Simulation summary

formula  space group  system  theory  result
Y2AuPd  #225  -  LDA+SOC  DOS near EF (about ±0.2 eV) 0.716 states/eV per atom; Fermi-surface average of vF 5.010 10⁵ m/s
In3AsS3  #8  uniaxial [001] strain of +1.5%  DFT (r2SCAN)  E_strained − E_unstrained 0.956 meV/atom; uniaxial tensile stress (negative in compression) 0.728 GPa